Ru$_2$IrAg in Pmmm by DFT-HSE06 -> D(E) averaged from about 0.2 eV below to about 0.2 eV above E$_F$ 0.773 states/eV per atom, mean carrier speed at the Fermi energy 5.161 10⁵ m/s
Nb$_3$Co$_2$Cu in P$\bar{3}$m1, under uniaxial strain of +2% in the [11$\bar{2}$0] direction, other dimensions fixed by r²SCAN+rVV10 -> D(E) averaged from about 0.2 eV below to about 0.2 eV above E$_F$ 0.830 states/eV per atom, strain-induced change in total energy 5.253 meV/atom, σ (uniaxial, tension positive) 5.784 GPa
Ti$_3$C$_2$N in I4/mmm, in the Zr$_3$C$_2$N lattice by MS-PBEl -> D(E) averaged from about 0.2 eV below to about 0.2 eV above E$_F$ 0.340 states/eV per atom
MoFe2InN in P4/mmm by DFT-r2SCAN -> D(E) averaged from about 0.2 eV below to about 0.2 eV above E$_F$ 0.514 states/eV per atom, degree of spin polarisation around E$_F$ -84.69 %, highest spin magnetic moment among all atomic sites 2.318 μB
LiO$_2$ in Immm by DFT-r2SCAN -> D(E) averaged from about 0.2 eV below to about 0.2 eV above E$_F$ 0.337 states/eV per atom, Drude plasma energy ħω_p averaged over directions 3.401 eV, direction-averaged ρλ 15.88 10⁻¹⁶ Ω m²
HfVW$_2$ in F$\bar{4}$3m by DFT-HSE06 -> D(E) averaged from about 0.2 eV below to about 0.2 eV above E$_F$ 1.006 states/eV per atom, mean carrier speed at the Fermi energy 5.554 10⁵ m/s
Hf$_2$AlO in P6$_3$/mmc, in the Ti$_2$AlO lattice by DFT (LDA) -> D(E) averaged from about 0.2 eV below to about 0.2 eV above E$_F$ 0.436 states/eV per atom
rutile CrO$_2$ in P4$_2$/mnm by DFT-PBEsol (remark: not the ground state) -> D(E) averaged from about 0.2 eV below to about 0.2 eV above E$_F$ 0.717 states/eV per atom, highest spin magnetic moment among all atomic sites 1.476 μB
VSi in P2$_1$3, in the WSi lattice by DFT-PBEsol -> D(E) averaged from about 0.2 eV below to about 0.2 eV above E$_F$ 0.558 states/eV per atom
NbZr2TiN4 in Pmm2 by DFT-r2SCAN -> D(E) averaged from about 0.2 eV below to about 0.2 eV above E$_F$ 0.405 states/eV per atom
Hf4InGa in C2/m by r²SCAN+SOC -> D(E) averaged from about 0.2 eV below to about 0.2 eV above E$_F$ 0.536 states/eV per atom
HfNi$_5$ in Cmmm, +3% isotropic strain within the (100) plane by DFT-PBEsol (remark: doubtful: the average over energy may be far from the value at the Fermi level itself, and can even change the other way) -> D(E) averaged from about 0.2 eV below to about 0.2 eV above E$_F$ 1.045 states/eV per atom
La$_2$AuGe in Fm$\bar{3}$m by DFT-PBEsol -> D(E) averaged from about 0.2 eV below to about 0.2 eV above E$_F$ 1.189 states/eV per atom, mean carrier speed at the Fermi energy 2.493 10⁵ m/s, shear modulus (VRH average) 13.41 GPa, E$_{VRH}$ 37.81 GPa, elastic stiffness constant C$_{11}$ 85.37 GPa, elastic stiffness constant C$_{12}$ 61.60 GPa
TiMoSe$_3$Te in P3m1 by r²SCAN+rVV10+SOC -> D(E) averaged from about 0.2 eV below to about 0.2 eV above E$_F$ 0.358 states/eV per atom
ordered Sn$_{0.5}$Ge$_{0.25}$Si$_{0.25}$ in R3m by WC -> D(E) averaged from about 0.2 eV below to about 0.2 eV above E$_F$ 0.107 states/eV per atom
chi-WCo$_3$, -2% isotropic strain within the (0001) plane by PBEsol+SOC -> D(E) averaged from about 0.2 eV below to about 0.2 eV above E$_F$ 0.849 states/eV per atom, highest spin magnetic moment among all atomic sites 0.291 μB, largest absolute orbital contribution to an atom's magnetic moment 0.010 μB
CaCuO$_2$ in P4/mmm by DFT-PBEsol -> D(E) averaged from about 0.2 eV below to about 0.2 eV above E$_F$ 0.176 states/eV per atom, mean carrier speed at the Fermi energy 6.681 10⁵ m/s
Hf3GeSn2 in P3m1 by HSE03 -> D(E) averaged from about 0.2 eV below to about 0.2 eV above E$_F$ 0.525 states/eV per atom
TaRu2In in Fm-3m by DFT-PBEsol -> D(E) averaged from about 0.2 eV below to about 0.2 eV above E$_F$ 0.155 states/eV per atom, mean carrier speed at the Fermi energy 2.755 10⁵ m/s
Zr2Pt2GaAl in P-6m2 by DFT-PBEsol -> D(E) averaged from about 0.2 eV below to about 0.2 eV above E$_F$ 0.535 states/eV per atom, Drude plasma energy ħω_p averaged over directions 5.582 eV, ω$_p$ (basal plane) 3.751 eV, ħω_p,c 8.084 eV, direction-averaged ρλ 9.721 10⁻¹⁶ Ω m², basal-plane resistivity scaling figure of merit (ρ$_{0λ}$) 20.53 10⁻¹⁶ Ω m²
BaAu$_2$Ga$_2$ in I4/mmm, under uniaxial strain of +2.25% in the [001] direction, other dimensions fixed by HSE12 -> D(E) averaged from about 0.2 eV below to about 0.2 eV above E$_F$ 0.420 states/eV per atom, strain-induced change in total energy 2.283 meV/atom, σ (uniaxial, tension positive) 1.363 GPa
Ba$_2$AuCu in R3m, uniaxially strained by -1.2% along [1$\bar{1}$00] by HSEsol -> D(E) averaged from about 0.2 eV below to about 0.2 eV above E$_F$ 0.513 states/eV per atom, mean carrier speed at the Fermi energy 3.698 10⁵ m/s, strain-induced change in total energy 0.680 meV/atom, σ (uniaxial, tension positive) -0.445 GPa
LaScPS in R3m by DFT-HSE06 -> D(E) averaged from about 0.2 eV below to about 0.2 eV above E$_F$ 0.310 states/eV per atom, mean carrier speed at the Fermi energy 7.113 10⁵ m/s
CuGaW2O6 in R3, +0.8% biaxial strain in the (0001) plane by rev-vdW-DF2 -> D(E) averaged from about 0.2 eV below to about 0.2 eV above E$_F$ 0.538 states/eV per atom